Simulation summary

Within PBEsol, the (001) surface of BaIn (Cmcm) (11.0 Å film) is found to have a surface energy σ of 0.53 J m-2.
A (100)-oriented surface of Pt5Ni4 intermetallic (C2/m, #12) (8.0 Å thin film) was studied in r2SCAN+rVV10, where its surface energy σ equals 2.34 J m-2.